According to r2SCAN ΔSCF on r2SCAN+rVV10 geometries, an O atom (bonded to 2 O) of intact adsorbed O3 on amorphous Si3N4 (NH2: 4.3 nm⁻², NH: 4.3 nm⁻²) (coverage 0.86 per nm²) (remark: not checked against measurements; one small patch, and a learned potential made the glass; the surface is metastable, as it has a lower form; at best metastable, as a reacted form is lower) has an initial-state part of the O 1s shift (relative to O bonded to 2 O in gaseous O3) of -6.04 eV. According to r2SCAN ΔSCF on r2SCAN+rVV10 geometries, an O atom (in C13H17HfO4; bonded to C and O; one of 2 alike) of the adsorbed product of the step O-Hf(MeCp)2(OMe)* + O3 → O-Hf(MeCp)(OMe)(MeCpO3)* (earlier: Hf(MeCp)2Me(OMe) binds at O-H and loses Me as CH4) on hydroxylated α-cristobalite SiO2(101) (single silanols, 4.9 OH/nm²) (coverage 0.61 per nm²) (remark: its lab check passed, but had no case like this; the product may have lower forms) has an initial-state contribution to the substrate-referenced oxygen 1s binding-energy shift of 1.70 eV. At the r2SCAN ΔSCF on r2SCAN+rVV10 geometries level, an O atom (in C5HF6O2; bonded to C, and to Al of the surface; one of 2 alike) of reacted hexafluoroacetylacetone (enol) (split into C5HF6O2 (on Al) and H (on O)) on bare α-Al2O3(0001) (coverage 0.73 per nm²) (remark: its lab check passed, but had no case like this; other products may be lower) shows an initial-state contribution to the substrate-referenced oxygen 1s binding-energy shift of 2.93 eV. At the r2SCAN ΔSCF on r2SCAN+rVV10 geometries level, an O atom (in HO2; bonded to H and O, and to Hf of the surface) of reacted H2O2 (split into HO2 (on Hf) and H (on O)) on bare monoclinic HfO2(-111) (coverage 0.76 per nm²) (remark: its lab check passed, but had no case like this; other products may be lower) shows an initial-state contribution to the substrate-referenced oxygen 1s binding-energy shift of 2.50 eV.